* AlAs6Ga3In2 in P31m: LDA ΔH_mix relative to InGaAs2 (P3m1) and AlGaAs2 (P3m1) -4.588 meV/atom